Simulation summary

HSE06-D3(BJ)//r²SCAN+rVV10 predicts that the reaction Si(nBu)(OH)3 → C4H11O3Si* + H* (by O-H scission; Si(nBu)(OH)3 = butyltrihydroxysilane) on a-HfO2 slab with 6.7 surface OH per nm² (simulation cell cross-section 1.19 nm²) (remark: r2SCAN+rVV10 missed its lab check on barriers; one patch of a glass that a learned potential made; other bonds change too) has an activation barrier relative to the adsorbed state of 0.32 eV and a transition-state energy relative to the separated reactants of -1.69 eV. RPBE//r²SCAN+rVV10 predicts that the etch step *AlF2 + HF(g) → *AlF2-F + H (on 1 O) (HF splitting its H-F bond) on fluorinated α-Al2O3(0001), with 5.1 terminal F and 5.1 bridging F per nm² (supercell cross-section 1.37 nm²) (remark: not checked against measurements; a higher saddle may lie on the way) has an E_a (from the adsorbed state) of 0.57 eV and a transition-state energy relative to the separated reactants of 0.32 eV. RPBE//r²SCAN+rVV10 gives the reaction BH2* → BH* + H* (decomposition of an adsorbed fragment; the group's H moves to a surface Si atom that is three or more bonds from its site, and its B atom bonds to a surface Si atom that is two bonds from its site) at neighbouring atoms of two dimers in one row (Si-BH2 and Si-H) on otherwise clean Si(001)-2×1 (2.36 nm² cell) (remark: r2SCAN+rVV10 missed its lab check on barriers; a state with two lone dangling bonds may have a lower, spin-polarized form; the reference surface isn't in its lowest form; the surface rearranged as it relaxed) a forward activation energy of 1.36 eV and a reverse barrier of 1.98 eV. r²SCAN+rVV10 predicts that the reaction Hf(OtBu)4 → C16H35HfO4* + H* (by C-H scission; Hf(OtBu)4 = tetrakis(tert-butoxo)hafnium) on Pt (111), bare (simulation cell cross-section 1.67 nm²) (remark: this method missed its lab check on barriers; its electronic state is in doubt) has an activation barrier relative to the adsorbed state of 0.67 eV and a transition-state energy relative to the separated reactants of -2.12 eV. RPBE//r²SCAN+rVV10 gives the reaction O-H* + O-AlMe(OiPr)* → (O)2Al(OiPr)* + CH4 (later ligand exchange; following O-H* + AlMe2(OiPr) → O-AlMe(OiPr)* + CH4; the grafted Al is bonded to one O and one OH of the surface) on amorphous SiO2 with an areal OH density of 4.1 groups/nm² (periodic surface cell, 1.45 nm²) (remark: r2SCAN+rVV10 missed its lab check on barriers; a higher saddle may lie on the way; one patch of a glass that a learned potential made) a forward activation energy of 1.08 eV. HSE06-D3(BJ)//r²SCAN+rVV10 predicts that the reaction O-H* + HfI4 → O-HfI3* + HI on monoclinic ZrO2(-111), hydroxylated (4.5 bridging OH per nm²) (simulation cell cross-section 1.33 nm²) (remark: r2SCAN+rVV10 missed its lab check on barriers; a lower path may exist; includes a rearrangement of the surface; other bonds change too) has an activation barrier relative to the adsorbed state of 1.37 eV. HSE06-D3(BJ)//r²SCAN+rVV10 predicts that the etch step *Al + *NH2 + HF(g) + H2O(g) → *Al-F + H2O(g) + NH3(g) (HF turning NH2 into NH3, with H2O as the proton's relay) on AlN(10-10) with coadsorbed NH2 (one on each surface Al) and H (one on each surface N) (supercell cross-section 0.93 nm²) (remark: not checked against measurements) has an activation barrier (from an intermediate) of 0.41 eV, a transition-state energy relative to the separated reactants of -1.12 eV and a reverse barrier from the adsorbed products of 0.28 eV. RPBE//r²SCAN+rVV10 gives the reaction SiH4(g) + H* → SiH3* + H2(g) (exchange with a surface group; the molecule's Si atom gives one of its own H atoms to the leaving group, and takes the surface's) at a surface In atom on H-covered InN(0001) (H on three top atoms in four, 1.30 nm² cell) (remark: not checked against measurements; the saddle covers only part of the step) an E_a from the adsorbed state of 1.01 eV, a transition-state energy relative to the separated reactants of 0.98 eV and a reverse barrier from the adsorbed products of 1.07 eV. rev-vdW-DF2//r²SCAN+rVV10 predicts that the reaction BH3(g) → BH2* + H* (dissociative adsorption) at the two atoms of one dimer (bare Si and bare Si) on clean Ge(001)-(2×1) with a top layer of Si (periodic surface cell, 2.56 nm²) (remark: r2SCAN+rVV10 missed its lab check on barriers; a higher saddle may lie on the way; the saddle covers only a later part of the step) has an activation barrier from the start of the path of 0.07 eV, a transition-state energy relative to the separated reactants of -1.84 eV and a reverse barrier of 0.03 eV. optB88-vdW//r²SCAN+rVV10 predicts that the reaction SiMe3(NMe2) → SiMe3* + NMe2* (SiMe3(NMe2) = (dimethylamino)trimethylsilane) on hydroxylated wurtzite ZnO(0001), with 5.6 bridging OH per nm² (1.08 nm² cell) (remark: r2SCAN+rVV10 missed its lab check on barriers; includes a rearrangement of the surface; the polar slab has an unscreened field; the saddle may be that of another motion) has an activation barrier relative to the adsorbed state of 0.55 eV. optB88-vdW//r²SCAN+rVV10 gives the reaction Mo(NMe2)4 → C8H23MoN4* + H* (by C-H scission, on the surface's metal atoms; Mo(NMe2)4 = tetrakis(dimethylamido)molybdenum) on TiN (100), bare (simulation cell cross-section 1.16 nm²) (remark: r2SCAN+rVV10 missed its lab check on barriers; crowded by its periodic images; the path was followed in a higher electronic state) an activation barrier relative to the adsorbed state of 0.16 eV and a transition-state energy relative to the separated reactants of -2.67 eV. HSE06-D3(BJ)//r²SCAN+rVV10 gives the reaction N-H* + Hf(NMe2)4 → N-Hf(NMe2)3* + HNMe2 (first ligand exchange) on amorphous Si3N4 with 4.3 NH2 and 4.3 NH per nm² (periodic surface cell, 1.16 nm²) (remark: r2SCAN+rVV10 missed its lab check on barriers; a more strongly bound state lies off this path; its edge-sharing tetrahedra may be unusually reactive; one patch of a glass that a learned potential made) an E_a from the adsorbed state of 0.37 eV. r²SCAN+rVV10 predicts that the reaction C2H5* → H* + C2H4(g) (β-hydride elimination; the group's β H atom goes to a surface As atom that is bonded to its site) at a threefold atom at the trench's edge and the dimer atom that it bears (Ga-C2H5 and bare As) on otherwise bare β2(2×4)-reconstructed GaAs(001) surface (periodic surface cell, 2.55 nm²) (remark: not checked against measurements) has a forward activation energy of 1.48 eV, a reverse barrier from the adsorbed products of 0.41 eV and an overall kinetic barrier for reaction and desorption (largest cumulative climb between any state and a later one) of 1.64 eV. rev-vdW-DF2//r²SCAN+rVV10 predicts that the reaction HfCl4 → HfCl3* + Cl* (dissociative adsorption) on bare bixbyite In2O3(111) (1.78 nm² cell) (remark: r2SCAN+rVV10 missed its lab check on barriers; a lower path may exist; other bonds change too) has an activation barrier from the start of the path of 0.32 eV, a transition-state energy relative to the separated reactants of -2.06 eV and a reverse barrier of 0.21 eV. r²SCAN+rVV10 gives the reaction B-O + HF → B-F + H-O of one molecule with one B-O bond in B- and P-doped silica glass with B:P:Si = 3:2:14 (simulated as Si28B6P4O75) (at the bond giving the lowest saddle point located) (remark: barely checked against measurements; the glass is a bond-switching model; probably about 0.2 eV too low, to judge by coupled cluster on molecules; the molecule may have easier ways to react; the attacked bond doesn't fully break) an E_a (from the molecule's lowest state next to the bond) of 1.01 eV. r²SCAN+rVV10 predicts that the reaction Si-O + H2O → Si-OH + H-O of one molecule with one Si-O bond in MgSiO3 (amorphous) (at one 1.55 Å bond of the attacked SiO4 unit, selected for low transition-state energy, the leaving O bridging 1 Si and 1 Mg at an angle of 151°) (remark: barely checked against measurements; a learned potential made the glass; other bonds change too; probably about 0.2 eV too low, to judge by coupled cluster on molecules; the search is unsure in glasses with a metal; includes the molecule's move from another atom, where it may react more easily; the attacked bond doesn't fully break) has an E_a (from the molecule's lowest state next to the bond) of 0.49 eV. RPBE//r²SCAN+rVV10 predicts that the reaction Hf(NMe2)4 → C8H23HfN4* + H* (by C-H scission; Hf(NMe2)4 = tetrakis(dimethylamido)hafnium) on disordered RuO2 layer on Ru(0001), with 3.8 OH per nm² (a model of ruthenium's native oxide) (1.57 nm² cell) (remark: r2SCAN+rVV10 missed its lab check on barriers; a structure isn't fully relaxed; includes a change of the surface's moments; includes a rearrangement of the surface; its electronic state is in doubt; one patch of a glass that a learned potential made) has an activation barrier relative to the adsorbed state of 1.53 eV. HSE06-D3(BJ)//r²SCAN+rVV10 gives the reaction Mo(cht)(CO)3 → Mo(cht)(CO)2* + CO (Mo(cht)(CO)3 = tricarbonyl(cycloheptatriene)molybdenum) on a-TiO2 slab with 4.1 surface OH per nm² (simulation cell cross-section 1.46 nm²) (remark: r2SCAN+rVV10 missed its lab check on barriers; one patch of a glass that a learned potential made) an activation barrier relative to the adsorbed state of 1.73 eV and a transition-state energy relative to the separated reactants of 0.48 eV. optB88-vdW//r²SCAN+rVV10 predicts that the reaction C5HF6O2* + H2O → Hhfac + OH* at a full inhibitor layer of hexafluoroacetylacetone (enol) (bound by Hhfac → C5HO2F6* + ½ H2; 2.5 per nm²) on bare Ru(0001) (1.57 nm² cell) (remark: r2SCAN+rVV10 missed its lab check on layers' densities and losses; includes a rearrangement of the surface) has an activation barrier relative to the adsorbed state of 0.76 eV. r²SCAN+rVV10 gives the reaction Sn (adatom) + Ge (top layer) → Sn (top layer) + Ge (adatom) (an adatom's exchange into the top layer) on 2×1-reconstructed clean Ge(001) (periodic surface cell, 2.56 nm²) (remark: not checked against measurements; its electronic state is in doubt) a forward activation energy of 0.74 eV and a reverse barrier of 0.36 eV. HSE06-D3(BJ)//r²SCAN+rVV10 predicts that the reaction SiHCl3(g) → SiHCl2* + Cl* (dissociative adsorption) at two neighbouring top atoms (bare C and bare C) on otherwise H-passivated 4H-SiC(000-1) (periodic surface cell, 0.98 nm²) (remark: r2SCAN+rVV10 missed its lab check on barriers; a spin crossing wasn't calculated; its electronic state is in doubt) has an E_a from the adsorbed state of 0.77 eV, a transition-state energy relative to the separated reactants of 0.19 eV, a reverse barrier of 3.44 eV and an overall activation energy, largest rise from any state to a later one of 0.77 eV. r²SCAN+rVV10 gives the etch step CHF3(g) → CHF2 (on 1 Rh) + F (on 1 Rh) (CHF3 breaking its C-F bond) on uncovered Rh(111) surface (0.99 nm^2 surface supercell) (remark: not checked against measurements; a lower path may exist; r2SCAN+rVV10's magnetism here may be an artefact) an E_a from the adsorbed state of 1.94 eV, a transition-state energy relative to the separated reactants of 1.64 eV, a reverse barrier of 1.98 eV and an overall energy barrier (largest energy rise from any state to any later state) of 1.94 eV. r²SCAN+rVV10 gives the reaction PH3(g) + H* → PH2* + H2(g) (exchange with a surface group; the two bonds swap partners) at a surface Si atom on H-covered Si(001)-2×1, with one P atom just under the site (2.36 nm² cell) (remark: not checked against measurements) an E_a from the adsorbed state of 1.97 eV, a transition-state energy relative to the separated reactants of 1.75 eV, a reverse barrier from the adsorbed products of 2.06 eV and an overall kinetic barrier for reaction and desorption (largest cumulative climb between any state and a later one) of 1.97 eV. ωB97M-V//r²SCAN+rVV10 predicts that the reaction OH* + EtOH → OEt* + H2O (EtOH = ethanol) on amorphous MoO3 surface bearing 4.1 OH groups per square nanometer, a model of the native oxide on Mo metal (simulation cell cross-section 1.46 nm²) (remark: r2SCAN+rVV10 missed its lab check on barriers; one patch of a glass that a learned potential made) has an activation barrier relative to the adsorbed state of 1.04 eV and a transition-state energy relative to the separated reactants of 0.02 eV.